Formula & System & Theory & Remark & Common logarithm of the barrier-crossing rate coefficient in s⁻¹ at 100 °C & Common logarithm of the barrier-crossing rate coefficient in s⁻¹ at 200 °C & Common logarithm of the barrier-crossing rate coefficient in s⁻¹ at 300 °C & Common logarithm of the barrier-crossing rate coefficient in s⁻¹ at 400 °C \\
\hline
amorphous SiO2 with 4.1 OH per nm² & reaction O-H* + O-Sn(OMe)3* → (O)2Sn(OMe)2* + MeOH (later ligand exchange; following O-H* + Sn(OMe)4 → O-Sn(OMe)3* + MeOH; the grafted Sn is bonded to one O and one OH of the surface), 1.45 nm² cell & transition-state theory on RPBE//r2SCAN+rVV10 & r2SCAN+rVV10 missed its lab check on barriers; one patch of a glass that a learned potential made & 5.7 & 7.2 & 8.1 & 8.8 \\